{"formula": "α-cristobalite SiO2(101) with a single-silanol density of 4.9 nm⁻²", "case": "band of the C-C stretch of CH bonded to two C (mixed with the skeletal bend at CH bonded to two C; bend of CH bonded to two C; the 4th highest in wavenumber of 4 such; one mode per cell) at the reacting site after the step O-H* + SiPh(OMe)3 → O-SiPh(OMe)2* + MeOH, 1.6 nm² surface cell", "xc": "GGA-PBEsol", "remark": "such values missed their lab check in r2SCAN+rVV10; the product may have lower forms", "harmonic vibrational frequency [cm-1]": 1026}
{"formula": "gas-phase dissociative electron attachment e⁻ + SiH3(SiMe3) → SiH2(SiMe3) + H⁻", "xc": "ωB97M-V//ωB97X-D3(BJ)", "remark": "not checked against measurements", "0 K thermochemical threshold energy [eV]": 3.01}
{"formula": "single Al atom on freestanding pristine monolayer MoSe2 in the 1H phase", "xc": "r2SCAN+rVV10", "remark": "not checked against measurements", "through-sheet diffusion barrier from where the atom lands [eV]": 1.98}
{"formula": "a single As adatom on bare InAs(110)", "xc": "r2SCAN+rVV10", "remark": "this method missed its lab check on barriers; a lower route may have been missed", "hopping diffusion barrier along the second easiest direction [eV]": 1.043}
{"formula": "Nb–O bond cleavage in NbO(OH)2-ONbO(OH)2 (a cluster model of Nb2O5) by H2O2 in aqueous solution with the reagent's O–O bond left intact", "case": "extra explicit waters: 3, etchant: 1 M, path: new group binds to the metal first", "xc": "r2SCAN-D4/SMD//B3LYP-D4", "remark": "this method missed its lab check; the change with temperature is unreliable; the metal has fewer neighbors than in many solids, so may react far more easily than its film; the metal may hold too few waters; ωB97M-V's barriers on metals are below measured ones; forms with a further bridge, which can be much lower, were left out", "log10 of the pseudo-first-order Eyring rate constant per bond in s⁻¹ at 80 °C and 1 mol/L etchant": 11.3}
{"formula": "F on O's site in amorphous InGaZnO4", "case": "at an O site originally bonded to Zn at 1.96 Å, In at 2.03 Å, In at 2.08 Å", "xc": "r2SCAN meta-GGA", "remark": "a learned potential made the glass; not checked against measurements; one site in one model; the ion has left its site, so it's more like an interstitial near a neutral vacancy; includes a lasting rearrangement of the glass", "(1+/1−) defect level below the bottom of the conduction band [eV]": -0.28}
{"formula": "amorphous SiOCN with 11% H (modelled as Si40O40N18C10H14)", "case": "one NH3 molecule, at one cell's bottleneck, in a ring of 7 Si, 2 N and 5 O atoms, centred 1.31 Å from the nearest atom of the undisturbed glass, closest contact H to O 1.53 Å", "xc": "transition-state theory on r2SCAN+rVV10", "remark": "not checked against measurements; the glass is a bond-switching model; may hold only below about 10^1 Pa; uncertain by an order of magnitude or more; a real film may be far more permeable", "decimal logarithm of the permeability P (mol m⁻¹ s⁻¹ Pa⁻¹) of that simulation cell in the dilute-gas limit at 25 °C": -35.3}
{"formula": "CHC adlayer on the Si-terminated CoSi2(111) surface", "case": "supercell area of 1.12 nm²", "xc": "RPBE//rev-vdW-DF2", "remark": "not checked against measurements; the surface itself rearranges; lies above a mixture of thinner and denser layers in rev-vdW-DF2", "ΔEf per adsorbate at 10.8 nm^-2 vs. CH4(g) and H2(g), mean [eV]": 4.48}
{"formula": "gas-phase dissociation AlH(SMe) → Al(SMe) + H", "xc": "PBE0-D3(BJ)//ωB97X-D3(BJ)", "remark": "not checked against measurements", "bond cleavage energy at 0 K [eV]": 1.83}
{"formula": "amorphous In-Ga-Zn oxide (In:Ga:Zn = 1:1:4)", "case": "Zn atom (bonded to 3 O and 1 H; to 4 O without the defect; 1.75 Å from the defect) at interstitial H (charge -1; as H on metal; nearest metals Zn at 1.7 Å, Zn at 1.8 Å, Zn at 2.2 Å, Zn at 2.7 Å and Zn at 2.9 Å)", "xc": "r2SCAN meta-GGA", "remark": "not checked against measurements; a learned potential made the glass; usually not the lowest form at this charge; without the cell's charged background, about 0.2 eV higher per unit of positive charge; with the core hole its sign may differ", "Zn 1s binding energy shift without final-state effects, relative to the Zn average in the defect-free film [eV]": 0.33, "ΔEB(Zn 1s, initial state) with respect to the same site in the defect-free cell [eV]": 0.29}
{"formula": "the reaction SiHCl3* → SiHCl2* + Cl* on Si-terminated Mo5Si3(110)", "xc": "harmonic transition-state theory on optB88-vdW//rev-vdW-DF2", "remark": "the same calculation in rev-vdW-DF2 missed its lab check on barriers", "200 °C forward rate constant, log10(k/s⁻¹)": 7.8, "300 °C forward rate constant, log10(k/s⁻¹)": 8.5, "400 °C forward rate constant, log10(k/s⁻¹)": 9.0, "log10(k_rev/s⁻¹) at 300 °C, per site at unit coverages": -7.2, "common logarithm of the reaction probability per molecule striking the surface from the gas at 300 °C": -3.5}
{"formula": "Si3N4 (amorphous, 4.3 NH2 + 4.3 NH per nm²)", "case": "I atom (bonded to Hf; one of 4 alike) of intact adsorbed HfI4, adsorbate coverage of 0.86 per nm²", "xc": "r2SCAN ΔSCF on r2SCAN+rVV10 geometries", "remark": "not checked against measurements; one small patch, and a learned potential made the glass; the surface is metastable, as it has a lower form; at best metastable, as a reacted form is lower", "ΔBE(I 3d5/2) vs. I bonded to Hf in HfI4(g) [eV]": -3.34, "initial-state component of the I 3d5/2 binding energy shift with respect to I bound to Hf in gaseous HfI4 [eV]": -2.27, "final-state relaxation contribution to the I 3d5/2 chemical shift from iodine bonded to hafnium in the free HfI4 molecule [eV]": -1.07}
{"formula": "dissociative attachment of a free electron to an isolated BiF molecule to form Bi⁻ and F", "xc": "ωB97M-V//ωB97X-D3(BJ)", "remark": "not checked against measurements", "0 K thermochemical threshold energy [eV]": 2.82}
{"formula": "Ru2Al3", "sg": "I4/mmm", "case": "Ru vacancy", "xc": "PBEsol + defect scattering theory", "remark": "not checked against measurements", "isotropic average of the dilute-limit defect resistivity per at.% [μΩ cm per at.%]": 25.6}
{"formula": "the aqueous equilibrium [CoCl(H2O)5]²⁺ + Cl⁻ ⇌ [CoCl2(H2O)4]⁺ + H2O", "xc": "PBE0-D3(BJ)/SMD//B3LYP-D4 with no outer waters", "remark": "the same calculation in ωB97M-V/SMD missed its lab check; the method's mean absolute error on like measurements is 8.8 log units; a closed shell was kept, though an open one is lower", "lg K for complex formation at 25 °C": 11.0}
{"formula": "reaction MoF5* + SiCl3* → MoF4* + SiCl3F* on Si-terminated hexagonal MoSi2(10-11)", "xc": "rev-vdW-DF2", "remark": "this method puts whole depositions too far uphill; the surface itself rearranges", "reaction energy at infinite separation of the adsorbed species [eV]": -0.34}
{"formula": "Ta", "sg": "Im-3m", "case": "Ru on Ta's site", "xc": "optB86b-vdW on r2SCAN geometries", "remark": "not checked against measurements", "E_sol(Ru) vs. bulk Ru [eV]": -1.07}
{"formula": "isolated neutral Xe–La atom pair", "case": "spin treatment: unrestricted, state: lowest found", "xc": "scalar-relativistic r2SCAN", "⟨S**2⟩ at r = 0.8 Å": 8.80, "⟨S**2⟩ at r = 0.9 Å": 3.82, "⟨S**2⟩ at r = 1 Å": 0.77, "⟨S**2⟩ at r = 1.1 Å": 0.76, "⟨S**2⟩ at r = 1.2 Å": 0.76, "⟨S**2⟩ at r = 1.3 Å": 1.11}
{"formula": "reaction Pt(CH3)2(Cp)* → Pt(CH3)2* + (Cp)* on Si-terminated PtSi(011) (axes b < a < c)", "xc": "rev-vdW-DF2", "remark": "the barrier may be far too high, as the path may not begin at the reactant's lowest pose", "TS Pt···C distance (bond cleavage) [Å]": 2.46, "ν‡ (magnitude of the imaginary frequency, fixed slab) [cm-1]": 64, "q_ads(TS), net Bader charge [e]": -1.27, "ZPE(TS) − ZPE(reactant state) [eV]": -0.07}
{"formula": "O migration along the hcp Ru (10-12)[1-210] symmetric tilt GB", "xc": "RPBE", "remark": "the same calculation in r2SCAN missed its lab check", "energy change on segregation from the lowest-energy site in bulk Ru (negative if energetically favourable) [eV]": -1.19}
{"formula": "amorphous InGaZnO_x (In/Ga/Zn molar ratio 4/2/3)", "case": "In atom (bonded to 5 O; 3.49 Å from the defect) at interstitial H (charge -1; as a hydroxyl; nearest metals Zn at 2.5 Å, In at 2.5 Å, In at 2.5 Å, In at 2.7 Å and Zn at 2.9 Å)", "xc": "r2SCAN meta-GGA", "remark": "such values missed their lab check, which had only other elements; a learned potential made the glass; it may ionize in a larger cell; metals trap two of the electrons, and in HSE06 such forms are almost never as stable as charge +1", "indium-115 quadrupolar coupling C_Q [MHz]": -240, "quadrupolar asymmetry parameter ηQ": 0.60}
{"formula": "amorphous TiO2 with 4.1 OH per 100 Å² of surface", "case": "reaction [C4H9S]* + MoCl5 → Cl* + [C4H9S]MoCl4 at a full inhibitor layer of butanethiol (bound by BuSH + OH* → C4H9S* + H2O; 2.7 per nm²), at a gas pressure of 10 Pa, in a 1.46 nm² simulation cell", "xc": "transition-state theory on HSE06-D3(BJ)//r2SCAN+rVV10", "remark": "not checked against measurements; from a constrained structure, not a true saddle; one patch of a glass that a learned potential made; the adsorbed product is only the whole precursor, with a bridging ligand; the products lie above the transition state; the separated products may be too high; with estimated vibrations", "log10 of the net rate per site in s⁻¹ at 250 °C, ignoring competing reactions": 4.1, "log10 of the net rate per site in s⁻¹ at 400 °C, ignoring competing reactions": 4.1, "log10 of the net rate per site in s⁻¹ at 550 °C, ignoring competing reactions": 4.0}
{"formula": "gas-phase dissociative electron attachment e⁻ + RhMe(CO)3 → Rh(CO)3 + CH3⁻", "xc": "r2SCAN-D4//ωB97X-D3(BJ)", "remark": "not checked against measurements", "0 K thermochemical threshold energy [eV]": 2.34}
{"formula": "a free-standing (110) film of 6 cation layers cut from rutile (P42/mnm) GeO2", "case": "bare", "xc": "PBEsol on r2SCAN+rVV10 geometries", "remark": "not checked against measurements", "surface energy σ (mean of both faces) [J/m2]": 1.03, "E − E_bulk(rutile, P42/mnm) [meV per cation]": 191.3, "abs(E_vac(top face) − E_vac(bottom face)) [eV]": 0.00}
{"formula": "the reaction CH3CH2CH2CH3* → CH3CH2CH2CH2* + H* on Pt(111)", "xc": "rev-vdW-DF2", "remark": "not checked against measurements", "reaction energy at infinite separation of the adsorbed species [eV]": -0.10}
{"formula": "gaseous BCl(PH3)", "case": "name: chloro(phosphine)boron", "xc": "ωB97M-V//ωB97X-D3(BJ)", "remark": "not checked against measurements; a ground state's spin is unsure; the neutral has a lower form", "VIE [eV]": 9.11, "first adiabatic ionization energy [eV]": 7.11, "adiabatic EA (anion rearranges during geometry optimization) [eV]": 2.98}
{"formula": "amorphous In-Ga-Zn oxide (In:Ga:Zn = 1:3:2)", "case": "O atom (bonded to 1 In and 2 Ga; 3.98 Å from the defect) at an O vacancy holding one H (charge +1; as H on metal; the missing O was bonded to 1 Ga and 3 Zn; nearest metals Ga at 1.7 Å, Zn at 2.1 Å, Zn at 2.1 Å, Zn at 2.3 Å and Ga at 3.0 Å)", "xc": "r2SCAN meta-GGA", "remark": "not checked against measurements; a learned potential made the glass; without the cell's charged background, about 0.2 eV higher per unit of positive charge; with the core hole its sign may differ", "O 1s binding energy shift without final-state effects, relative to the O average in the defect-free film [eV]": -0.47, "ΔEB(O 1s, initial state) with respect to the same site in the defect-free cell [eV]": 0.06}
{"formula": "cubic hafnium nitride", "sg": "Fm-3m", "case": "randomly distributed substitutional Mo on Hf sites, 6% of Hf sites, equivalent to 2.9 per 100 total lattice sites", "xc": "r2SCAN on PBEsol geometries", "electronic density of states at the Fermi energy, N(EF) [states/(eV atom)]": 0.28}
{"formula": "HF adsorbed on the clean Ti(0001) surface", "case": "coverage 0.84 per nm², reacted: split into F (on Ti) and H (on Ti), 1 F-H bond opened", "xc": "r2SCAN+rVV10", "remark": "the slab's magnetism is unchecked; the slab's magnetism is probably much exaggerated; some Bader basins are ill defined", "Bader net charge of the original adsorbate [e]": -1.51}
{"formula": "4H-SiC", "sg": "P63mc", "case": "Cl on C's site next to a vacancy of Si, 4H polytype, charge 0, spin 1/2, on the hexagonal site of C and the quasi-cubic site of Si, about C1 symmetry, nucleus: Si with 4 C at 1.83 to 1.90 Å, 1.83 Å from the atom with the most spin", "xc": "HSE06 hybrid DFT", "remark": "the isotropic part lacks core polarization", "A_iso(²⁹Si) [MHz]": 33.6, "anisotropic part b of the silicon-29 hyperfine interaction (where A∥ = a + 2b) [MHz]": 0.95}
{"formula": "CaTiO3 perovskite (1 Ti_Ca + 1 Ca vacancy per 8 f.u.)", "case": "lowest arrangement found, stress-free, space group Pmm2, pseudocubic axes a ≤ b ≤ c, single domain at 0 K and fixed strain", "xc": "r2SCAN+rVV10 with PBEsol's Born charges and ε∞", "remark": "this method missed its lab check; the cell is polar, so this may be a frozen ferroelectric's response; r2SCAN+rVV10 overestimates undoped CaTiO3's permittivity", "effective k value along a over ±1 MV/cm": 95.9, "a-axis polarisation induced by a field of 1 MV/cm [μC/cm²]": 8.41, "energy stored per unit volume at 1 MV/cm in the a direction [J/cm³]": 3.99}
{"formula": "clean (111) surface of copper", "case": "reaction [C4H9S]* + Hf(NO3)4 → NO3* + [C4H9S]Hf(NO3)3 at a full inhibitor layer of butanethiol (bound by BuSH → C4H9S* + ½ H2; 6.1 per nm²), at a gas pressure of 10 Pa, in a 1.48 nm² simulation cell", "xc": "transition-state theory on r2SCAN+rVV10", "remark": "not checked against measurements; a surface atom is drawn up, over an unknown barrier; an inhibitor lifts off the surface, over an unknown barrier; from a constrained structure, not a true saddle; includes a rearrangement of the surface; the final products' energy is unknown; the top may be a constrained point on the way into the layer; with estimated vibrations", "log10 of the net rate per site in s⁻¹ at 150 °C, ignoring competing reactions": -30.4, "log10 of the net rate per site in s⁻¹ at 250 °C, ignoring competing reactions": -24.8, "log10 of the net rate per site in s⁻¹ at 350 °C, ignoring competing reactions": -20.9}